DFT (PBE) gives orthorhombic magnesium silicon arsenide (MgSiAs$_{2}$) (#33) a m$_{h}$* (harmonic average over directions) of 0.274 m₀, a Voigt–Reuss–Hill shear modulus of 27.68 GPa, a VRH-averaged elastic modulus E of 71.66 GPa, a Poisson's ratio (Voigt–Reuss–Hill average) of 0.294 and a v$_{L}$ (polycrystal) of 5.230 km/s.